Computed values

Compound & Symmetry & Case & Method & Remark & Fermi contact hyperfine parameter a of ¹¹⁵In [MHz] & Axial component of the ¹¹⁵In hyperfine tensor, (A∥ − a_iso)/2 [MHz] \\
\hline
InP & - & H_{i}-B_{In} complex, charge 0, spin 1/2, about C3v symmetry, nucleus: In with 4 P at 2.56 to 2.57 Å, 10.76 Å from the atom with the most spin, mean of 3 alike & PBEsol on HSE06 geometries & this charge is never the stable one; the isotropic part lacks core polarization & 11.5 & 0.42 \\
bixbyite In2O3 & - & point defect Au_{In}, charge +1, spin 1/2, on the In site with 6 O at a mean 2.18 Å, about Ci symmetry, nucleus: In with 6 O at 2.12 to 2.28 Å, 3.38 Å from the atom with the most spin, mean of 2 alike & DD-PBE0 on HSE06 geometries & this charge is never the stable one; the isotropic part lacks core polarization & -52.4 & -0.86 \\
InGaZnO4 & P2/m, #10 & point defect V_{O}, Ga and Zn ordered in rows, charge +1, spin 1/2, on the O site with 3 In and 1 Zn at a mean 2.12 Å, about Cs symmetry, nucleus: In with 6 O at 2.15 to 2.21 Å, 5.81 Å from the atom with the most spin & r²SCAN on HSE06 geometries & this charge is never the stable one; the isotropic part lacks core polarization & 52.6 & 0.38 \\
GaN & - & In_{Ga}-F_{N} complex, charge +1, spin 1/2, about Cs symmetry, nucleus: In with 3 N at 2.12 Å, part of the defect and with the most spin & HSE & this charge is never the stable one; the isotropic part lacks core polarization & 3427 & 122 \\